DFT results

- the gas-phase dissociative ionization e⁻ + BMe(NEt2) → B(NEt2) + CH3⁺ + 2 e⁻: ωB97M-V//ωB97X-D3(BJ) (remark: not checked against measurements) 0 K thermochemical threshold energy 12.55 eV
- the gas-phase dissociative electron attachment e⁻ + AsH2(OSiMe3) → AsH2 + OSiMe3⁻: CCSD(T)//ωB97X-D3(BJ) (remark: not checked against measurements) 0 K thermochemical threshold energy 0.45 eV